DFT results

With DD-PBE0 on HSE06 geometries, we obtain for a copper substitutional on gallium in β-gallium sesquioxide (space group C2/m) (charge 0, spin 1, on the Ga site with 6 O at a mean 2.00 Å, about Cs symmetry, nucleus: Ga with 6 O at 1.94 to 2.08 Å, 3.07 Å from the atom with the most spin, mean of 2 alike) a quadrupole coupling eQVzz/h of ⁶⁹Ga of 10.9 MHz and a net spin on the atom (in its Voronoi cell) of -0.002 electrons.

Calculations on a missing nitrogen atom in wurtzite gallium mononitride (charge +2, spin 1/2, about C3v symmetry, nucleus: Ga with 4 N at 1.93 to 1.98 Å, 3.05 Å from the atom with the most spin, mean of 6 alike) with r²SCAN on HSE06 geometries (remark: this charge is never the stable one) yield a quadrupole coupling eQVzz/h of ⁶⁹Ga of 12.5 MHz and a net spin on the atom (in its Voronoi cell) of 0.004 electrons.

Calculations on a rhenium substitutional on gallium in indium gallium zinc oxide (space group P2/m) (Ga and Zn ordered in rows, charge +3, spin 1/2, about Cs symmetry, nucleus: Ga with 4 O at 1.84 to 1.93 Å, 3.29 Å from the atom with the most spin) with r²SCAN on HSE06 geometries yield a quadrupole coupling eQVzz/h of ⁶⁹Ga of 15.2 MHz and a net spin on the atom (in its Voronoi cell) of 0.010 electrons.